Computed values

formula; space group; case; theory; calculated band gap [eV]; expt.
potassium bromide (KBr); Pm-3m, cubic; same cell size and shape as TlBr; HSE; 5.04; unstrained KBr (Fm-3m): band gap 7.6 eV
Ta3Se5S; -; 2D sheet; GGA-PBE; 0.00; -